First-principles data

Task: estimate the DFT (r2SCAN) result for Sn₂ScBa₂ in Cmmm.
Answer: total magnetic moment per atom 0.00 μ_B/atom

Task: estimate the r²SCAN+rVV10 result for Ca2PCl in Fd-3m.
Answer: heat of formation -1.96 eV per atom

Task: estimate the band alignment in G0W0 (on r²SCAN's bands) result for the ZrPbSi₂O₈ (100) surface in Pmma.
Answer: IP (G0W0) 9.49 eV and depth of the G0W0 conduction band minimum below the vacuum level at the most stable surface 6.02 eV

Q: What does DFT (r2SCAN) give for the AlPtCaSi₂ (101) surface in I4mm?
A: The surface energy γ is 1.08 J m⁻².